Computed values

[r2SCAN+rVV10] HCl-covered Si(111):H (one H atop each top-layer Si atom, 0.9 adsorbed HCl per nm²), 1.15 nm² cell (remark: a rebuilt layer, which a real surface needn't reach; from a provisional projection): bond-averaged H-Si ICOHP for added H atoms with Si coordination number 1 = -6.03 eV, average covalent bond order ICOBI between H and Si for newly added H bonded to 1 Si = 0.88